Simulation summary

According to HSE06, ZnSnSe2 [R3m, No. 160] has a calculated E_g (direct) of 1.27 eV.
According to r2SCAN+rVV10, titanium triselenide (TiSe3) [Cmcm, No. 63] has a calculated E_g (direct) of 0.22 eV.
According to HSE06, YSCl [Pmmn, No. 59] has a calculated E_g (direct) of 3.91 eV.
At the HSE06 level, ZnGeSbP [Cc, No. 9] shows a calculated E_g (direct) of 1.35 eV and a calculated band-gap energy (incl. SOC) of 1.11 eV.
According to HSE06, Li8HfO6 [R-3, No. 148] has a calculated E_g (direct) of 7.43 eV, a density of 4.18 g/cm^3 and an E_compound − E_competing phases of 1 meV/atom.
At the HSE06 level, Te6O11Cl2 [Cmcm, No. 63] shows a calculated E_g (direct) of 4.20 eV.
According to r²SCAN, Na2ZnGeS4 [I-4, No. 82] has a calculated E_g (direct) of 3.07 eV.
At the HSE06 level, AgBiHgI6 [R3] shows a calculated E_g (direct) of 2.34 eV.